With DFT (PBE), we obtain for Na₄GeSe₄ [P4̄2₁c, #114] a theoretical density of 3.29 g cm⁻³, an energy relative to competing phases of -11 meV/atom and an E_coh of 2.96 eV per atom.
Calculations on NbTaN₂ [I4̄2m, #121] with DFT (PBEsol) yield a theoretical density of 11.94 g cm⁻³ and a N(EF) of 0.37 per eV per atom.
With r2SCAN+rVV10, we obtain for CrCaCl₄ [P1̄, #2] a theoretical density of 2.58 g cm⁻³, an energy relative to competing phases of 40 meV/atom and an E_coh of 3.96 eV per atom.
With r2SCAN+rVV10, we obtain for CuI [Pa3̄, #205] a theoretical density of 6.43 g cm⁻³ and an E_coh of 2.89 eV per atom. As measured, CuI (F-43m) has a density of 5.62 g/cm³ (288 to 298 K) and a cohesive energy of 2.66 eV per atom (heats of formation).
With r2SCAN+rVV10, we obtain for Na₂KSb [Fm3̄m, #225] a theoretical density of 3.05 g cm⁻³, an energy relative to competing phases of -18 meV/atom and an E_coh of 2.08 eV per atom.
With r2SCAN meta-GGA, we obtain for 3R-NbS₂ a theoretical density of 4.20 g cm⁻³, an energy relative to competing phases of -22 meV/atom, an E_coh of 5.33 eV per atom and a N(EF) of 0.53 per eV per atom. Experimentally, NbS2 (R3m) has a density of 4.4 g/cm³ (rhombohedral, 298 K). Experimentally, NbS2 (phase not stated) has a cohesive energy of 5.68 eV per atom.
With DFT (PBE), we obtain for Cs5CuO3 [P4/mmm] a theoretical density of 4.70 g cm⁻³, an energy relative to competing phases of 66 meV/atom and an E_coh of 2.75 eV per atom.
With r2SCAN+D3, we obtain for La₂SbI₂ [R3̄m, #166] a theoretical density of 5.52 g cm⁻³, an energy relative to competing phases of -49 meV/atom and a N(EF) of 0.37 per eV per atom.
With r2SCAN meta-GGA, we obtain for Zr6Cu16Al7 [Fm-3m] a theoretical density of 6.97 g cm⁻³, an energy relative to competing phases of -35 meV/atom, an E_coh of 4.58 eV per atom and a N(EF) of 0.39 per eV per atom.
Calculations on Bi₄AuGd₂ [P4̄m2, #115] with r2SCAN meta-GGA yield a theoretical density of 10.97 g cm⁻³, an energy relative to competing phases of 55 meV/atom, an E_coh of 3.56 eV per atom and a N(EF) of 0.44 per eV per atom.
With r2SCAN+U, we obtain for CrVO3F [Amm2] a theoretical density of 4.56 g cm⁻³ and an energy relative to competing phases of -2 meV/atom.
Calculations on hexagonal antiperovskite Ba₃SbN with r2SCAN+rVV10 yield a theoretical density of 5.59 g cm⁻³, an energy relative to competing phases of -148 meV/atom and an E_coh of 3.99 eV per atom.
Calculations on MnMgS₂ [P6̄m2, #187] with r2SCAN+rVV10 yield a theoretical density of 3.44 g cm⁻³, an energy relative to competing phases of 22 meV/atom and an E_coh of 4.24 eV per atom.
With r2SCAN meta-GGA, we obtain for Lu₂PbO₄ [Cmcm, #63] a theoretical density of 10.17 g cm⁻³ and an E_coh of 6.26 eV per atom.
With r2SCAN meta-GGA, we obtain for MgBe2N2 [P-3m1] a theoretical density of 3.09 g cm⁻³, an energy relative to competing phases of -93 meV/atom and an E_coh of 4.99 eV per atom.
With r2SCAN+rVV10, we obtain for YbOCl [P4/nmm, #129] a theoretical density of 7.75 g cm⁻³, an energy relative to competing phases of 37 meV/atom and an E_coh of 5.25 eV per atom.
With r2SCAN meta-GGA, we obtain for ZnNi₄Th [F4̄3m, #216] a theoretical density of 10.44 g cm⁻³, an energy relative to competing phases of 44 meV/atom, an E_coh of 4.71 eV per atom and a N(EF) of 0.39 per eV per atom.
Calculations on WFeSi [Pnma] with r2SCAN meta-GGA yield a theoretical density of 11.90 g cm⁻³, an E_coh of 5.93 eV per atom and a N(EF) of 0.28 per eV per atom.
Calculations on CuF₂ [Pna2₁, #33] with r2SCAN+rVV10 yield a theoretical density of 5.04 g cm⁻³, an energy relative to competing phases of 11 meV/atom and an E_coh of 3.81 eV per atom. As measured, CuF2 (P21/c) has a density of 4.85 g/cm³ and a cohesive energy of 3.55 eV per atom (heats of formation).
With r2SCAN+rVV10, we obtain for B2C13N2 [Pc] a theoretical density of 2.29 g cm⁻³, an energy relative to competing phases of 34 meV/atom and an E_coh of 7.50 eV per atom.
Calculations on NiTiP [Pnma, #62] with r2SCAN meta-GGA yield a theoretical density of 6.19 g cm⁻³, an energy relative to competing phases of -111 meV/atom, an E_coh of 5.37 eV per atom and a N(EF) of 0.62 per eV per atom.
With DFT (PBE), we obtain for Mn₃GeN [Cmcm, #63] a theoretical density of 7.37 g cm⁻³, an energy relative to competing phases of 28 meV/atom, an E_coh of 4.38 eV per atom and a N(EF) of 0.73 per eV per atom.
With r2SCAN meta-GGA, we obtain for Sn₂Pt₂La [P2₁/m, #11] a theoretical density of 11.17 g cm⁻³, an energy relative to competing phases of -36 meV/atom, an E_coh of 5.35 eV per atom and a N(EF) of 0.49 per eV per atom.
Calculations on YUSe5 [P42mc] with r2SCAN meta-GGA yield a theoretical density of 7.45 g cm⁻³, an energy relative to competing phases of 66 meV/atom, an E_coh of 4.61 eV per atom and a N(EF) of 0.21 per eV per atom.